Hf3Se5Te, nanosheet, isotropic in-plane strain of -1.2% by PW91 => ionisation energy 5.12 eV
Ti2SiGe in Pmmm, -1.5% (001) biaxial strain by PBEsol => mean atomic volume 14.7 A^3/atom
sodium iron oxide (Na2FeO4) in Cmcm, -2.4% (001) biaxial strain by PET-OMat-S (machine-learned potential) => strain energy 3.668 meV/atom, half-trace of the in-plane stress tensor (compression negative) -1.846 GPa
Ba3Si6N2O12 in P-3, ε_[1-100] = -2%, uniaxial by r2SCAN (remark: doubtful) => hole effective mass (harmonic mean over directions) 1.935 m₀
yavapaiite-type BaSnP2O8, under uniaxial strain of +2.4% in the [001] direction, other dimensions fixed by PBE => calculated band gap 3.23 eV; vs experimental value: unstrained BaSnP2O8 (C2/m): optical gap 3.65 eV (UV absorption edge, UV-Vis absorption)
KCr3O8 in C2/m, +2% uniaxial strain along [001] by HSE06 => magnetic moment 0.25 μ_B/atom
CuPt-ordered In2PAs by PET-OMat-S (machine-learned potential) => mean atomic volume 28.0 A^3/atom
Li2HCl in P4/mbm by PBE => formation enthalpy -0.87 eV atom⁻¹
indium aluminum phosphide (InAl2P3) in Pmm2, ε_[010] = +3%, uniaxial by PBE+D3 => calculated band gap 1.40 eV
VTiCN in Cm by r2SCAN => N(E) within ~0.4 eV of EF 0.423 states/eV per atom
niobium molybdenum nitride (Nb5MoN6) in P-6m2 by MACE-MPA-0 (machine-learned potential) => bulk modulus 411 GPa
corundum-type Mg4Ta2O9 by PBEsol => calculated band gap 4.22 eV